First-principles data

* a single Ru adatom on Cu(100) with a quarter monolayer of I: r²SCAN+rVV10 (remark: the added element's arrangement is assumed) distance to the closest Cu atom at the energetically most favorable site 2.51 Å, elevation above the unadsorbed surface's outermost atom at the energetically lowest site -0.35 Å, Bader partial charge at the energetically preferred site 0.07 e, adatom local spin magnetic moment, magnitude, by Hirshfeld analysis at the energetically most favorable site 1.82 Bohr magnetons